DFT results

Calculations on nitrogen incorporated in place of oxygen in a low-density amorphous InGaZnO₄ network (mass density 4.75 g/cm³) (at the oxygen site bound to gallium at 1.86 and 1.89 Å and to indium at 2.23 Å before defect formation) with HSE06 (relaxed in HSE06) (remark: a learned potential made the glass; not checked against measurements, and a related check on crystals missed; the RPA puts such levels lower in energy; one site in one model; includes a lasting rearrangement of the glass) yield a transition level below conduction band (+1/-1) of 0.99 eV.